1. cubic MgO in No. 225, N$_\text{O}$–Li$_\text{Mg}$ pair, charge +1, spin 1/2, about C1 symmetry, nucleus: Mg with 5 O at 2.04 to 2.12 Å and 1 N at 2.32 Å, 2.32 Å from the atom with the most spin, mean of 2 alike: hybrid DFT (HSE06) (remark: this charge is never the stable one) quadrupole coupling eQVzz/h of ²⁵Mg 6.40 MHz, field-gradient asymmetry η 0.40, net spin on the atom (in its Voronoi cell) 0.025 electrons, net s spin on the atom (in its PAW sphere) 0.001 electrons, net p spin on the atom (in its PAW sphere) 0.004 electrons, net d spin on the atom (in its PAW sphere) 0.003 electrons